First-principles data

At the r2SCAN meta-GGA level, D022 titanium trialuminide (I4/mmm, tetragonal) shows an average volume per atom of 15.7 Å³ per atom.
According to r2SCAN+rVV10, the tetragonal FePt(001)/cubic SrTiO₃(100) interface has a minimum distance across the interface d_min of 1.93 angstrom and an interface dipole of -0.0502 eV.
According to r2SCAN meta-GGA, cubic Gd₃MgO (Pm3̄m, cubic) has a net magnetization of 0.00 μ_B/atom.
According to r2SCAN+rVV10, the orthorhombic Ca₂SiO₄(100)/rhombohedral AlF₃(112̄0) interface has an ideal work of separation of 2.04 J/m^2, a minimum distance across the interface d_min of 1.83 angstrom and an interface dipole of -4.24 eV.
According to r2SCAN+rVV10, the cubic ZnSe(110)/rock-salt MgO(100) interface has an ideal work of separation of 0.291 J/m^2, a minimum distance across the interface d_min of 2.91 angstrom and an interface dipole of 0.367 eV.
According to r2SCAN+rVV10 with HSE06 band edges, Fm-3m LiF(100) on Pnma Ca2GeO4(100) has a valence band step from Ca₂GeO₄ to LiF of -2.90 eV and a conduction band step from Ca₂GeO₄ to LiF of 3.49 eV.
According to r2SCAN+rVV10 with HSE06 band edges, tetragonal CdSnP₂(100) with a cubic TiN(100) overlayer (remark: this method failed a lab check: a barrier's change between two metals on one substrate) has an n-type barrier height of 0.375 eV and a p-type barrier height of 0.824 eV.
At the r2SCAN+rVV10 level, the orthorhombic Sr₂Ta₂O₇(010)/cubic SrTiO₃(100) interface, fit 2 shows an ideal work of separation of 1.43 J/m^2, a minimum distance across the interface d_min of 2.10 angstrom and an interface dipole of -0.385 eV.